Calculated properties

[r²SCAN] L12-ordered Pd₃Co(111) slab: non-dissociative H₂O adsorption energy with the r2SCAN functional = -0.58 eV
[r²SCAN] Ga₂In₁₂MnMgLiAs₁₆(111) slab (space group Fmm2): non-dissociative H₂O adsorption energy with the r2SCAN functional = -1.14 eV
[r²SCAN] Cu3Ga4Se8 (space group P-4), (101) surface: non-dissociative H₂O adsorption energy with the r2SCAN functional = -1.08 eV
[r²SCAN] Ti₆Au₃N₄(0001) slab (space group R3m): non-dissociative H₂O adsorption energy with the r2SCAN functional = -0.26 eV
[r²SCAN] Ru₂BiCa₂O₇(100) slab (space group Cmc2₁): non-dissociative H₂O adsorption energy with the r2SCAN functional = -0.95 eV
[r²SCAN] niobium monocarbide(101̄0) slab (space group P6₃/mmc): non-dissociative H₂O adsorption energy with the r2SCAN functional = -0.80 eV
[r²SCAN] Au₃Co₂Ta₃(001) slab (space group P2/m): non-dissociative H₂O adsorption energy with the r2SCAN functional = -0.24 eV
[r²SCAN] Au₄Nb₂Ta₇C₆(001) slab (space group P2/m): non-dissociative H₂O adsorption energy with the r2SCAN functional = -0.25 eV